First-principles data

crystal & symmetry & case & theory & remark & result \\
\hline
AgCu9 & Cmmm & (100) surface, 3.6 Å film & r2SCAN & - & mean nearest-neighbor separation 2.460 Å; distance between the top and bottom atomic planes of the slab 2.801 Å; minimum atomic pair distance r$_{min}$ 2.421 Å \\
ZnNi$_4$Y$_2$As$_3$ & P-4m2 & - & HSE06 & - & near-Fermi-level density of states (DOS, window half-width ≈ 0.4 eV) 0.357 states/eV per atom \\
Cd$_4$MgS$_3$Se$_2$ & P1 & neutral missing cadmium atom (VCd) (site 3 of 4), supercell size: 30 atoms, reference: pure elements & HSE06 & doubtful: it includes the strain energy of another functional's geometry & defect formation enthalpy ΔH$_f$ 4.55 eV \\
orthorhombic potassium metaniobate & - & potassium-site rubidium, 1 out of 6 & MACE-MPA-0 (machine-learned potential) & - & substitution energy E$_{sub}$ 0.42 eV \\
CaSr$_4$Ba$_7$ & P-3m1 & (10-10)-oriented surface, t$_{film}$ = 5.8 Å & PBEsol & - & work function φ 2.46 eV \\
Fe$_2$GdB$_2$ & I4/mmm & (1 0 1)-oriented surface, t$_{film}$ = 10.0 Å & HSE06 & doubtful: it includes the strain energy of another functional's geometry & surface formation energy 2.11 J m⁻² \\
Al$_2$Ni$_2$PtRu & P4mm & neutral aluminum on the nickel site (AlNi) (13-fold site), 24-atom simulation cell & r2SCAN & - & average displacement of first-nearest-neighbor atoms away from the defect site 0.030 Å; largest host-atom relaxation distance 0.110 Å \\
Al$_2$YbSi$_2$ & P-3m1 & (11-20)-oriented surface, t$_{film}$ = 16.5 Å & PBEsol & doubtful & near-Fermi-level density of states (DOS, window half-width ≈ 0.2 eV) 1.162 states/eV per atom \\